Simulation summary

## ordered Ga0.8Al0.2As (No. 82), +0.5% biaxial strain in the (001) plane
r²SCAN results
remark: without LO-TO splitting
maximum zone-center phonon frequency (no LO-TO splitting): 350 cm^-1

## KRbCd2Sb2Cl12 (No. 5)
r²SCAN results
formation energy: -1.4 eV atom⁻¹

## BiO2 (No. 15)
M06-HF results
theoretical minimum vertical band gap: 7.996 eV
measured: optical gap 2.0 eV (monoclinic, powder, UV-Vis diffuse reflectance)

## KLiTeBr4Cl2 (No. 5)
MACE-MPA-0+D3(BJ) (machine-learned potential) results
cell volume per atom: 31 Å3/atom

## Nb3Al4 (No. 71)
rMS-RPBEl results
cell volume per atom: 17 Å3/atom

## KBa2BiO5 (No. 71), -0.5% biaxial strain in the (010) plane
DFT-LDA results
theoretical minimum vertical band gap: 1.689 eV

## CsLaSTe (No. 160)
GGA-PBEsol results
theoretical minimum vertical band gap: 1.952 eV

## Ca2TiO4 (P4122), +1.5% uniaxial strain along [001]
GGA-PBEsol results
orientationally averaged effective hole mass (harmonic average): 1.935 m0
E(ε) − E(0): 0.272 meV atom⁻¹
σ_uniaxial (tensile > 0): 0.619 GPa

## Al4B3P7 (Imm2)
GGA-PBEsol results
orientationally averaged effective hole mass (harmonic average): 0.316 m0
VRH shear modulus G: 69.01 GPa
modulus of elasticity (Hill average): 171.2 GPa
Poisson's ratio (Voigt–Reuss–Hill average): 0.241
HV (empirical estimate): 10.42 GPa

## Ti8Pt (No. 139)
r²SCAN results
electronic density of states near the Fermi level (within about 0.2 eV): 1.661 states/eV per atom

## UFe4B (No. 191)
TM results
remark: doubtful
electronic density of states near the Fermi level (within about 0.4 eV): 1.212 states/eV per atom
spin polarization near the Fermi level: -34.34 %
maximum local spin moment: 1.681 μB

## C2H6Cl5SeTa (No. 36)
HSE06+D3 results
theoretical minimum vertical band gap: 3.318 eV

## NiZn2O4 (Imma), -1.5% biaxial strain in the (010) plane
r²SCAN results
unit-cell edge length a: 5.673 angstrom
lattice constant b: 5.869 angstrom
c: 8.390 angstrom
calculated density: 6.026 g/cc
mean NN distance: 1.904 angstrom
shortest Ni nearest-neighbour distance: 1.857 angstrom

## MgCo2AsP (I4mm)
RPA@r2SCAN results
remark: doubtful: it includes the strain energy of another functional's geometry
formation energy: -0.3 eV atom⁻¹

## NbIr2 (No. 12)
AM05 results
remark: doubtful: it includes the strain energy of another functional's geometry
formation energy: -0.4 eV atom⁻¹

## ordered Ge0.75Si0.25C (No. 187)
GFN1-xTB (tight binding) results
remark: doubtful: it relaxed to a cell whose proportions differ from the given one's by over 8%
me*: 0.58 m0

## ordered Cd0.25Hg0.75S (No. 160), -1.2% uniaxial strain along [11-20]
GGA-PBEsol results
E(ε) − E(0): 0.546 meV atom⁻¹
σ_uniaxial (tensile > 0): -0.545 GPa

## Cd4ZnSeTe4 (I-4m2)
Stillinger-Weber (force field) results
remark: without LO-TO splitting
maximum zone-center phonon frequency (no LO-TO splitting): 260 cm^-1

## Co3CuAl2 (No. 156), at 4.5 GPa
v2-sregTM results
electronic density of states near the Fermi level (within about 0.2 eV): 0.644 states/eV per atom
spin polarization near the Fermi level: -34.64 %
maximum local spin moment: 1.441 μB

## MnNbZn4 (No. 216)
HSE results
magnetic moment: 0.1 μB per atom

## ZrCu2Sb (P63/mmc)
r²SCAN results
calculated density: 8.234 g/cc
mean NN distance: 2.602 angstrom
unit-cell edge length a: 4.362 angstrom
c: 8.325 angstrom
⟨d⟩ from the Cu site to its 11 NNs: 2.807 angstrom

## Rb5RhTeO2 (P4/mmm)
r2SCAN+SOC results
maximum local spin moment: 1.386 μB
magnitude of the largest atomic orbital magnetic moment: 0.021 μB

## Rh2RuAl4 (No. 160), +2% biaxial strain in the (0001) plane, other dimensions held
MVS results
remark: doubtful: the average over energy may be far from the value at the Fermi level itself, and can even change the other way
electronic density of states near the Fermi level (within about 0.2 eV): 0.653 states/eV per atom

## Co4Pd3Ni3 (No. 156), +2% uniaxial strain along [11-20], other dimensions held
HSE results
electronic density of states near the Fermi level (within about 0.2 eV): 0.303 states/eV per atom
spin polarization near the Fermi level: -27.53 %
maximum local spin moment: 2.395 μB